Calculated properties

Crystal & System & Functional & Remark & Result \\
\hline
silicon (111) surface, fully hydrogen-terminated with one H per top Si atom, after adsorbing 3.5 H per nm² & 1.15 nm² cell & HSE06//r²SCAN+rVV10 & a rebuilt layer, which a real surface needn't reach; r2SCAN+rVV10 missed its lab check on level shifts & highest occupied level of the slab (relative to vacuum) -5.31 eV; lowest unoccupied level of the slab (relative to vacuum) -3.53 eV \\
α-cristobalite SiO₂(101) at a single-silanol coverage of 4.9 groups/nm² & etch step (*O)3SiF + H2O(g) + H2O(g) → (*O)2SiF(OH) + *OH + H2O(g) (H2O breaking the Si-O back bond, with a second H2O as the proton's relay), 1.63 nm² cell & r²SCAN+rVV10 & - & highest occupied level of the slab (before the step, relative to vacuum) -8.21 eV; lowest unoccupied level of the slab (before the step, relative to vacuum) -1.53 eV; change in the cell's outward dipole (at the transition state, from the surface before the step) 0.27 e Å \\
initially bare m-ZrO₂(1̄11) at an oxygen replacement density of 3.0 nm⁻², with 2 F taking the place of each O & 1.33 nm² cell & r²SCAN+rVV10 & - & highest occupied level of the slab (relative to vacuum) -7.41 eV; lowest unoccupied level of the slab (relative to vacuum) -3.34 eV \\
bare wurtzite ZnO(10-10) & etch step HF(g) → F (on 1 Zn) + H (on 1 O) (HF splitting its H-F bond, starting over Zn and O), 1.34 nm² cell & r²SCAN+rVV10 & - & highest occupied level of the slab (before the step, relative to vacuum) -5.91 eV; lowest unoccupied level of the slab (before the step, relative to vacuum) -4.68 eV; change in the cell's outward dipole (with the products adsorbed, from the surface before the step) -0.18 e Å \\
β-Si₃N₄(0001) with NH₂ and NH coverages of 6.0 and 6.0 nm⁻² & etch step (*N)2(*NH)Si(SH) + HF(g) → (*N)2SiF(SH) + *NH2 (HF breaking the Si-N back bond (to *NH)), 1.50 nm² cell & r²SCAN+rVV10 & - & highest occupied level of the slab (before the step, relative to vacuum) -4.55 eV; lowest unoccupied level of the slab (before the step, relative to vacuum) -0.64 eV; change in the cell's outward dipole (with the products adsorbed, from the surface before the step) -0.24 e Å \\
initially bare Ge(100), with buckled dimers (p(2×2)), after adsorbing 4.7 HF per nm² & 1.28 nm² cell & HSE06//r²SCAN+rVV10 & a rebuilt layer, which a real surface needn't reach; r2SCAN+rVV10 missed its lab check on level shifts & highest occupied level of the slab (relative to vacuum) -5.76 eV; lowest unoccupied level of the slab (relative to vacuum) -3.90 eV \\
AlN(0001) with OH and H₂O coadsorbed on first-layer Al at fractional coverages of 0.75 and 0.25, respectively & etch step *Al + *OH + HF(g) + HF(g) → *Al-F + HF(g) + H2O(g) (HF turning OH into H2O, with a second HF as the proton's relay), 1.00 nm² cell & r²SCAN+rVV10 & one edge is a state of the slab's back; the polar slab has an unscreened field; the surface is metastable, as it has a lower form & highest occupied level of the slab (before the step, relative to vacuum) -6.92 eV; lowest unoccupied level of the slab (before the step, relative to vacuum) -3.44 eV \\
Si₀.₅Ge₀.₅(100)(2×1) with two H per dimer (one on each atom) & etch step (*Ge)2(*GeH)SiH + H2O(g) → (*Ge)(*GeH)SiH(OH) + *GeH (H2O breaking the Si-Ge back bond), at the Si that starts bonded to H at 1.49, Ge at 2.38, Ge at 2.39 and Ge at 2.45 Å, whose 2.39 Å bond breaks, 1.22 nm² cell & r²SCAN+rVV10 & its k-points omit Γ, so the gap may be too wide; one random arrangement of the alloy & highest occupied level of the slab (before the step, relative to vacuum) -5.06 eV; lowest unoccupied level of the slab (before the step, relative to vacuum) -3.38 eV \\